First-principles data

* H₂ on Cp-precovered Rh(211) (2.2 Cp/nm²), 1.78 nm² cell: RPBE//rev-vdW-DF2 (remark: the same calculation in rev-vdW-DF2 missed its lab check on clean surfaces; the layer rearranges into a higher form than its reference, and a lower one may exist; it may split as it lands) adsorption energy E_ads (negative = bound) 0.00 eV
* CH₃F on an isolated monolayer of MoS₂, coverage 0.72 per nm², intact: RPBE-D3//r2SCAN+rVV10 (remark: not checked against measurements) adsorption energy (negative if bound) -0.17 eV
* SiMe2(NMe2)2 adsorbed on bare rutile TiO2(110), coverage 0.87 per nm², intact: ωB97M-V//r2SCAN+rVV10 (remark: not checked against measurements; depends on the slab's thickness) adsorption energy (negative if bound) -1.60 eV
* SiCl₄ on clean Ni(111), coverage 1.20 per nm², intact: rev-vdW-DF2 (remark: the same calculation in r2SCAN+rVV10 missed its lab check; at best metastable, as a reacted form is lower in r2SCAN+rVV10) adsorption energy (negative if bound) -0.44 eV
* cyclic CH(SiCl₃)CHCHCHCH adsorbed on Si-terminated CoSi₂(111): rev-vdW-DF2 (remark: this method missed its lab check) adsorption energy E_ads (negative = bound) -0.77 eV, formation energy relative to HCl(g), SiH₄(g), CH₄(g) and H₂(g) 2.67 eV
* HBr on a-Al₂O₃ with 7.2 F per nm², coverage 0.90 per nm², intact: r2SCAN+rVV10 (remark: not checked against measurements; one small patch, and a learned potential made the glass; the surface is metastable, as it has a lower form; a bond of the surface opens) adsorption energy (negative if bound) -0.64 eV
* Ru(EtCp)2 adsorbed on Ru(0001) precovered with 3.8 NH per nm², 1.59 nm² cell: RPBE//rev-vdW-DF2 (remark: the same calculation in rev-vdW-DF2 missed its lab check on clean surfaces) adsorption energy E_ads (negative = bound) 1.22 eV, adsorption energy relative to that on the clean surface (positive = destabilized) 0.65 eV
* GaEt3 adsorbed on β-Si3N4(0001) with 6.0 OH and 6.0 NH per nm², coverage 0.67 per nm², intact: RPBE-D3//r2SCAN+rVV10 (remark: not checked against measurements; the surface is metastable, as it has a lower form) adsorption energy (negative if bound) -0.72 eV
* HCOOH on Si₀.₅Ge₀.₅(100)-(2×1):Cl, one Cl on every dimer atom, coverage 0.82 per nm², intact: rev-vdW-DF2//r2SCAN+rVV10 (remark: not checked against measurements; one random arrangement of the alloy) adsorption energy (negative if bound) -0.39 eV
* atomic Cl adsorbed on Si-terminated tetragonal WSi2(112): RPBE//rev-vdW-DF2 (remark: the same calculation in rev-vdW-DF2 missed its lab check) adsorption energy E_ads (negative = bound) -3.49 eV, energy of formation from HCl(g) and H₂(g) -1.29 eV
* atomic F adsorbed on α-cristobalite SiO2(101) with 4.9 single silanols per nm², coverage 0.61 per nm²: rev-vdW-DF2//r2SCAN+rVV10 (remark: the same calculation in r2SCAN+rVV10 missed its lab check; at best metastable, as a reacted form is lower in r2SCAN+rVV10; a bond of the surface opens) adsorption energy (negative if bound) -1.28 eV, adsorption energy relative to ½ F₂ -0.11 eV
* SiH₂Cl₂ on clean Cu(111), coverage 1.14 per nm², intact: vdW-DF2 (remark: the same calculation in r2SCAN+rVV10 missed its lab check) adsorption energy (negative if bound) -0.27 eV
* tricarbonyl(1,3-cyclohexadiene)ruthenium adsorbed on 4H-SiC(0001), with one OH on each top Si atom, coverage 1.02 per nm², intact: rev-vdW-DF2//r2SCAN+rVV10 (remark: not checked against measurements; an idealized termination) adsorption energy (negative if bound) -0.50 eV
* adsorbed Cl on the H-saturated Si(110) surface, one H per surface Si atom, coverage 0.80 per nm²: RPBE-D3//r2SCAN+rVV10 (remark: not checked against measurements; a bond of the surface opens) adsorption energy (negative if bound) -1.72 eV, adsorption energy relative to ½ Cl₂ -0.43 eV
* CH3NH2 adsorbed on Al-terminated Al3Ta(110): rev-vdW-DF2 (remark: this method missed its lab check) adsorption energy E_ads (negative = bound) -1.09 eV, E_f [CH₄(g)/NH₃(g)/H₂(g) reference] -0.05 eV
* (benzene)(1,3-cyclohexadiene)ruthenium adsorbed on TiN(111), with a full layer of O in the places of the next N, coverage 1.08 per nm², intact: vdW-DF2 (remark: not checked against measurements; an idealized termination; a bond of the surface opens) adsorption energy (negative if bound) -1.25 eV